First-principles data

Nb2Ir2GaBi in I-42d, on the lattice of Nb2Co2GaBi by HSE12s -> calculated band gap Eg 1.07 eV
Ge3Si2C in P3m1 by SCAN -> calculated band gap Eg 0.00 eV